Computed values

We ran transition-state theory on optB88-vdW//r2SCAN+rVV10 on the reaction Y(MeCp)3 → C18H20Y* + H* (by C-H scission; Y(MeCp)3 = tris(methylcyclopentadienyl)yttrium) at a full inhibitor layer of (dimethylamino)trimethylsilane (bound by SiMe3(NMe2) → SiC5H14N* + ½ H2; 2.0 per nm²) on W(110) (clean surface) (1.48 nm² cell, gas at 10 Pa) (remark: not checked against measurements; the inhibitors move aside, over an unknown barrier; with estimated vibrations) and found that its Ea(from adsorbed state, 250 °C) in the Arrhenius rate law is 1.39 eV, its log10 of the rate constant from the adsorbed state in s⁻¹ at 250 °C is -0.3, its log10(k_−1/s⁻¹) for the reverse step at 250 °C is 6.3 and its log10 γ (γ = reaction probability per collision) at 250 °C is -8.9.

When the reaction Ru(chd)(CO)2* + H2 → RuH(CO)2(chd·H)* on amorphous MoO3 with 4.1 OH per nm² (a model of molybdenum's native oxide), carrying the product of Ru(chd)(CO)3 → Ru(chd)(CO)2* + CO (1.46 nm² cell) is calculated with r2SCAN+rVV10 (remark: not checked against measurements; its electronic state is in doubt; one patch of a glass that a learned potential made; the precursor's own reaction is doubtful), the barrier height measured from the adsorbed state is 0.52 eV and the ΔE‡ relative to the separated reactants is 0.46 eV.

We ran r2SCAN+rVV10 on the reaction Mo(CO)6 → Mo(CO)5* + CO at a full inhibitor layer of (dimethylamino)dimethyl(octyl)silane (bound by SiMe2(nOct)(NMe2) + H* → SiC10H23* + C2H7N; 2.8 per nm²) on amorphous SiO2 with 4.1 OH per nm² (1.45 nm² cell) (remark: not checked against measurements; a higher saddle may lie on the way; an unconfirmed saddle; one patch of a glass that a learned potential made; the slab has a lower form) and found that its ΔE‡ relative to the separated reactants is 2.09 eV, its barrier height measured from the adsorbed state is 2.85 eV and its increase in TS energy caused by the inhibitor, relative to the uninhibited surface, each at its best site is 1.71 eV.

We ran transition-state theory on r2SCAN+rVV10 on the reaction N-H* + Ru(EtCp)2 → N-Ru(EtCp)* + EtCpH (Ru(EtCp)2 = bis(ethylcyclopentadienyl)ruthenium) at a full inhibitor layer of phenol (bound by phenol → C6H5O* + H*; 1.7 per nm²), less one molecule per cell, on amorphous Si3N4, surface groups: 4.3 NH2/nm² + 4.3 NH/nm² (1.16 nm² cell, gas at 10 Pa) (remark: not checked against measurements; its edge-sharing tetrahedra may be unusually reactive; one patch of a glass that a learned potential made; the slab has a lower form; with estimated vibrations) and found that its Arrhenius activation energy of the gaseous product's desorption step, 250 °C is 1.31 eV, its base-10 logarithm of the Arrhenius A factor for release of the gaseous product from the surface, in s⁻¹, at 250 °C is 18.4 and its log10 of the rate coefficient for desorption of the gaseous product in s⁻¹ at 250 °C is 5.8.